Simulation summary

Q: What does ωB97X-D3(BJ) give for the reactant complex of the gas-phase ligand exchange RhCl3 + Al(N(CH3)2)3 → Rh(N(CH3)2)Cl2 + Al(N(CH3)2)2Cl (2S+1 = 1)?
A: The length of the extra rhodium-aluminum bond connecting the two reaction partners is 2.31 Å, the bond order (Mayer) of the additional Rh···Al bonding interaction between the reactants is 0.37, the length of the extra rhodium-nitrogen bond connecting the two reaction partners is 2.37 Å, the bond order (Mayer) of the additional Rh···N bonding interaction between the reactants is 0.25 and the Hirshfeld group charge Q of the atoms originating from the first reactant is -0.45 e.